Computed values

Within HSE06 on r²SCAN+rVV10 geometries, Nb-substituted 2H-MoTe2 (P63/mmc, 12.5% of the Mo sublattice, 1.6×10²¹ dopants/cm³) (layered bulk, neutral dopants in a periodic supercell, undoped r2SCAN+rVV10 lattice parameters, without SOC) (remark: not checked against measurements) is found to have a number of valence-band holes per acceptor of 1 and a calculated intrinsic band gap of the host material of 1.181 eV. Within r2SCAN, GaAs (F-43m) with Ge on 3.7% of the As sites (8.1×10²⁰ cm⁻³) (periodic array of neutral dopants, at the undoped r2SCAN lattice, no spin-orbit coupling) (remark: not checked against measurements) is found to have a number of valence-band holes per acceptor of 1. Within r2SCAN, Si3Ge in the P-4m2 structure with 4.17% Ga occupancy of the Si sublattice (1.5×10²¹ cm⁻³) (ordered alloy, periodic array of neutral dopants, site beside 2 Si and 2 Ge, at the undoped r2SCAN lattice, site symmetry mm2, no spin-orbit coupling) (remark: not checked against measurements; another form is close in energy, and other methods may prefer it) is found to have a number of valence-band holes per acceptor of 1. Within TASK on r²SCAN geometries, bulk GaAs (F-43m) in which 1.56% of the arsenic sites are occupied by germanium (impurity density 3.4×10²⁰ cm⁻³) (periodic charge-neutral doping, pristine r2SCAN lattice constants, SOC not included) (remark: not checked against measurements) is found to have a number of valence-band holes per acceptor of 1. Within TASK on r²SCAN geometries, Si (Fd-3m) with Ga on 1.85% of the Si sites (9.2×10²⁰ cm⁻³) (periodic array of neutral dopants, at the undoped r2SCAN lattice, no spin-orbit coupling) (remark: not checked against measurements) is found to have a number of valence-band holes per acceptor of 1. Within LAK on r²SCAN geometries, bulk InAs (F-43m) in which 3.12% of the arsenic sites are occupied by silicon (impurity density 5.6×10²⁰ cm⁻³) (periodically arranged neutral impurities, cell dimensions from r2SCAN+rVV10 for the undoped crystal, no spin-orbit interaction) (remark: not checked against measurements) is found to have a number of valence-band holes per acceptor of 1. bulk SiGe (F-43m) in which 3.12% of the silicon sites are occupied by indium (impurity density 7.3×10²⁰ cm⁻³) (long-range-ordered alloy, regularly spaced neutral dopants, constrained to the pristine r2SCAN cell, no SO coupling) was studied in TASK on r²SCAN geometries (remark: not checked against measurements), where its number of valence-band holes per acceptor equals 1. Within LAK on r²SCAN geometries, Al-doped SiGe (F-43m, 6.25% of Ge sites substituted, 1.5×10²¹ cm⁻³) (long-range-ordered alloy, regularly spaced neutral dopants, constrained to the pristine r2SCAN cell, no SO coupling) (remark: not checked against measurements) is found to have a number of valence-band holes per acceptor of 1.